Computed values

compound, space group, system, functional, result
BaTiSi3O9, "P-6c2, no. 188", "neutral barium self-interstitial (Ba_i), 28-atom cell", WC, theoretical gap between filled and empty levels 0.000 eV
Zr2TiSe6, C2/m, "La substituting for Zr, 1 in 6", vdW-DF-cx, density of states within about 0.4 eV of the Fermi level 0.254 states/eV per atom